{"formula": "GaAlN2", "sg": "Pmc21", "xc": "a search for hops corrected in HSE06 (with a learned potential, which alone relaxed some or all structures)", "migration barrier for interstitial Cu along the easiest path, by HSE06 [eV]": 0.67}
{"formula": "Mg2Ge3O8", "sg": "P4332", "case": "ion: Cu, by: interstitial, directions: 1", "xc": "HSE06 (on a learned potential's structures, which DFT didn't relax again where its forces were small, with any size correction from that potential's own relaxations, and in HSE06's lattice)", "migration barrier for interstitial Cu along the easiest path, by HSE06 [eV]": 3.18}
{"formula": "LiCa3ErO5", "sg": "C2", "case": "ion: Cu, by: interstitial, directions: 1", "xc": "a search for hops corrected in HSE06 (with a learned potential, which alone relaxed some or all structures)", "remark": "here with no correction for the supercell's size", "migration barrier for interstitial Cu along the easiest path, by HSE06 [eV]": 2.76}
{"formula": "Ba7Sc6Al2O19", "sg": "P63/mmc", "xc": "a search for hops corrected in HSE06 (with a learned potential, which alone relaxed some or all structures)", "remark": "here with no correction for the supercell's size", "migration barrier for interstitial Cu along the easiest path, by HSE06 [eV]": 1.84}
{"formula": "CdV2O4(OH)2", "sg": "Pnma", "case": "ion: Cu, by: interstitial, directions: 1", "xc": "a search for hops corrected in HSE06 (with a learned potential, which alone relaxed some or all structures)", "remark": "here with no correction for the supercell's size", "migration barrier for interstitial Cu along the easiest path, by HSE06 [eV]": 0.79}
{"formula": "Nb6Si2O11", "sg": "R-3m", "xc": "a search for hops corrected in HSE06 (with a learned potential, which alone relaxed some or all structures)", "migration barrier for interstitial Cu along the easiest path, by HSE06 [eV]": 0.74}
{"formula": "Li2TaNbO6", "sg": "R3", "xc": "a search for hops corrected in HSE06 (with a learned potential, which alone relaxed some or all structures)", "migration barrier for interstitial Cu along the easiest path, by HSE06 [eV]": 0.89}
{"formula": "alpha-Ga2O3", "case": "ion: Cu, by: interstitial, directions: 1", "xc": "a search for hops corrected in HSE06 (with a learned potential, which alone relaxed some or all structures)", "migration barrier for interstitial Cu along the easiest path, by HSE06 [eV]": 1.89}
{"formula": "Lu2Mg3O6", "sg": "Cmc21", "xc": "a search for hops corrected in HSE06 (with a learned potential, which alone relaxed some or all structures)", "migration barrier for interstitial Cu along the easiest path, by HSE06 [eV]": 1.66}
{"formula": "BeAlRhO4", "sg": "Pnma", "case": "ion: Cu, by: interstitial, directions: 1", "xc": "HSE06 (on a learned potential's structures, which DFT didn't relax again where its forces were small, with any size correction from that potential's own relaxations, and in HSE06's lattice)", "migration barrier for interstitial Cu along the easiest path, by HSE06 [eV]": 1.64}
{"formula": "Ca9Sc2O12", "sg": "C2/m", "xc": "HSE06 (on a learned potential's structures, which DFT didn't relax again where its forces were small, with any size correction from that potential's own relaxations, and in HSE06's lattice)", "remark": "here with no correction for the supercell's size", "migration barrier for interstitial Cu along the easiest path, by HSE06 [eV]": 4.58}
{"formula": "WSi2O6", "sg": "Pbcn", "case": "ion: Cu, by: interstitial, directions: 1", "xc": "a search for hops corrected in HSE06 (with a learned potential, which alone relaxed some or all structures)", "migration barrier for interstitial Cu along the easiest path, by HSE06 [eV]": 1.08}
{"formula": "garnet Li3Y3Te2O12", "case": "ion: Cu, by: interstitial, directions: 1", "xc": "a search for hops corrected in HSE06 (with a learned potential, which alone relaxed some or all structures)", "migration barrier for interstitial Cu along the easiest path, by HSE06 [eV]": 0.6}
{"formula": "iseite (Mn2Mo3O8)", "xc": "HSE06 (on a learned potential's structures, which DFT didn't relax again where its forces were small, with any size correction from that potential's own relaxations, and in HSE06's lattice)", "migration barrier for interstitial Cu along the easiest path, by HSE06 [eV]": 0.69}
{"formula": "GdSiBO5", "sg": "P21/c", "case": "ion: Cu, by: interstitial, directions: 1", "xc": "a search for hops corrected in HSE06 (with a learned potential, which alone relaxed some or all structures)", "migration barrier for interstitial Cu along the easiest path, by HSE06 [eV]": 3.57}
{"formula": "Ce3ThO8", "sg": "Pm-3m", "case": "ion: Cu, by: interstitial, directions: 1", "xc": "a search for hops corrected in HSE06 (with a learned potential, which alone relaxed some or all structures)", "migration barrier for interstitial Cu along the easiest path, by HSE06 [eV]": 2.52}
{"formula": "Ca2Mo3O8", "sg": "R-3m", "xc": "HSE06 (on a learned potential's structures, which DFT didn't relax again where its forces were small, with any size correction from that potential's own relaxations, and in HSE06's lattice)", "migration barrier for interstitial Cu along the easiest path, by HSE06 [eV]": 3.04}
{"formula": "AlRhO3", "sg": "R-3", "case": "ion: Cu, by: interstitial, directions: 1", "xc": "a search for hops corrected in HSE06 (with a learned potential, which alone relaxed some or all structures)", "migration barrier for interstitial Cu along the easiest path, by HSE06 [eV]": 2.37}
{"formula": "Mg2TaN3", "sg": "C2/m", "case": "ion: Cu, by: interstitial, directions: 1", "xc": "HSE06 (on a learned potential's structures, which DFT didn't relax again where its forces were small, with any size correction from that potential's own relaxations, and in HSE06's lattice)", "migration barrier for interstitial Cu along the easiest path, by HSE06 [eV]": 0.78}
{"formula": "Mg2Sc2Ti2O9", "sg": "P-3c1", "case": "ion: Cu, by: interstitial, directions: 1", "xc": "HSE06 (on a learned potential's structures, which DFT didn't relax again where its forces were small, with any size correction from that potential's own relaxations, and in HSE06's lattice)", "migration barrier for interstitial Cu along the easiest path, by HSE06 [eV]": 0.58}
{"formula": "CaB2O4", "sg": "I-4", "case": "ion: Cu, by: interstitial, directions: 1", "xc": "HSE06 (on a learned potential's structures, which DFT didn't relax again where its forces were small, with any size correction from that potential's own relaxations, and in HSE06's lattice)", "migration barrier for interstitial Cu along the easiest path, by HSE06 [eV]": 1.71}
{"formula": "β-Al2TiO5", "case": "ion: Cu, by: interstitial, directions: 1", "xc": "a search for hops corrected in HSE06 (with a learned potential, which alone relaxed some or all structures)", "migration barrier for interstitial Cu along the easiest path, by HSE06 [eV]": 1.12}
{"formula": "SrGe4O9", "sg": "P321", "case": "ion: Cu, by: interstitial, directions: 1", "xc": "a search for hops corrected in HSE06 (with a learned potential, which alone relaxed some or all structures)", "remark": "here with no correction for the supercell's size", "migration barrier for interstitial Cu along the easiest path, by HSE06 [eV]": 1.13}
{"formula": "CaGaSiN3", "sg": "Cc", "case": "ion: Cu, by: interstitial, directions: 1", "xc": "a search for hops corrected in HSE06 (with a learned potential, which alone relaxed some or all structures)", "remark": "here with no correction for the supercell's size", "migration barrier for interstitial Cu along the easiest path, by HSE06 [eV]": 0.73}
{"formula": "pyrochlore Sm2Zr2O7", "case": "ion: Cu, by: interstitial, directions: 1", "xc": "a search for hops corrected in HSE06 (with a learned potential, which alone relaxed some or all structures)", "migration barrier for interstitial Cu along the easiest path, by HSE06 [eV]": 1.39}
{"formula": "V4O7", "sg": "P-1", "xc": "HSE06 (on a learned potential's structures, which DFT didn't relax again where its forces were small, with any size correction from that potential's own relaxations, and in HSE06's lattice)", "migration barrier for interstitial Cu along the easiest path, by HSE06 [eV]": 0.57}
{"formula": "Y2GeO5", "sg": "C2/c", "case": "ion: Cu, by: interstitial, directions: 1", "xc": "HSE06 (on a learned potential's structures, which DFT didn't relax again where its forces were small, with any size correction from that potential's own relaxations, and in HSE06's lattice)", "migration barrier for interstitial Cu along the easiest path, by HSE06 [eV]": 0.72}
{"formula": "Hf2TaO5N", "sg": "Pca21", "xc": "HSE06 (on a learned potential's structures, which DFT didn't relax again where its forces were small, with any size correction from that potential's own relaxations, and in HSE06's lattice)", "migration barrier for interstitial Cu along the easiest path, by HSE06 [eV]": 0.31}